First-principles data

Formula & Symmetry & System & Functional & Remark & Result \\
\hline
Na₂MgZrSe₄ & P2/m & - & TM & - & ΔH_f -1.4 eV atom⁻¹ \\
Ag₂HgSnS₂Se₂ & Fmm2 & - & rev-vdW-DF2 & doubtful: it includes the strain energy of another functional's geometry & ΔH_f -0.2 eV atom⁻¹ \\
Y₆PdIn₂ & P6̄2m & neutral Bᵢ, 27-atom cell, from the pure elements & PET-OMat-S (machine-learned potential) & - & energy of formation 0.3 eV \\
HfGe & Fm3̄m & (001) face, 16.1 Å film & HSE & doubtful: it includes the strain energy of another functional's geometry & surface energy per unit area 1.0 J m-2 \\
IrAsTe & P2₁3 & O_As, 1 in 8 & rSCAN & doubtful: the moment doesn't fit the electron count, so bands are partly filled on this k-mesh & calculated E_LUMO − E_HOMO 0.000 eV \\
CoPtNiAl3 & P4/mmm & Ag substituting for Pt, 1 in 8 & r²SCAN & - & DOS near E_F (about ±0.4 eV) 0.416 states/eV per atom \\
Hf₂TiTaN & P4/mmm & - & r2SCAN+SOC & - & DOS near E_F (about ±0.4 eV) 0.651 states/eV per atom \\
Co₃IrAl₂Ga₂ & Pmmm & - & HSE & doubtful: the cells may be in different spin or electronic states, so their differences needn't come from the stated change & DOS near E_F (about ±0.4 eV) 0.276 states/eV per atom \\
Ge2Si & Pmm2 & P substituting for Si (site 1 of 4), 1 in 16 & r2SCAN+rVV10 & doubtful & substitution energy E_sub 0.5 eV \\
Ca₅Zn₄Ge & - & (110)-oriented film, about 10 Å thick (on the ordered crystal's own axes), with Li for the outermost Ca & r²SCAN & - & vacuum work function 3.2 eV \\
hexagonal ZrO & - & (101̄1) face, 7.8 Å film & HSE12 & - & DOS near E_F (about ±0.2 eV) 0.159 states/eV per atom \\
Fe₃CoPdNi & Pm & - & GGA-PBEsol & - & ρ_calc 9.349 g cm⁻³; mean nearest-neighbour distance 2.482 Å; average nearest-neighbor distance around Pd (CN = 12) 2.566 Å \\